First-principles data

When Sc$_{2}$GeTe (No. 156) (P3m1 order with 25% unlike pairs) is calculated with HSE06, the calculated band-gap energy is 0.00 eV. When Ti$_{4}$CrN$_{4}$ (titanium chromium nitride) (No. 87) (+3.6% biaxial strain in the (001) plane, other dimensions held) is calculated with HISS, the calculated band-gap energy is 0.00 eV.